Calculated properties

MACE-MPA-0 (machine-learned potential) gives SrO3 in Aea2 (remark: doubtful: it relaxed to a cell whose proportions differ from the given one's by over 8%) a ΔEf of -1.59 eV atom⁻¹.

HSE12s+SOC predicts that rhombohedral PbHg₃ZnS₅ in R3m, No. 160 has a computed electronic band gap of 0.92 eV.

DFT-HSE06 gives cubic Cs₂TiF₆ in Fm-3m, No. 225 a computed minimum direct energy gap of 7.360 eV and a median optical transition energy E_med of 14.82 eV.

DFT-PBEsol gives monoclinic Mg₂V₂O₇ in C2/m, No. 12 a computed minimum direct energy gap of 2.689 eV.

Experiment gives unstrained NiPt (disordered, Fm-3m) a saturation moment per atom of 0.25 μB (disordered, vibrating sample magnetometer). DFT-HSE06 gives NiPt in P4/mmm (on the lattice of RuPt) a net magnetization of 0.74 Bohr magnetons per atom.

DFT-r2SCAN gives tetragonal In₂SnS in I-42d, No. 122 (+1.5% biaxial strain in (001), no Poisson relaxation) a lowest optical phonon frequency at Γ (imaginary shown as negative) of 44.65 cm-1.

DFT-PBEsol gives InAlBi2 in I-42d a lowest optical phonon frequency at Γ (imaginary shown as negative) of 26.20 cm-1.

DFT-r2SCAN gives tetragonal In₂Ga₃Sb₅ in I-4m2, No. 119 (remark: without LO-TO splitting) a highest-frequency Γ mode without LO–TO splitting of 217 cm-1.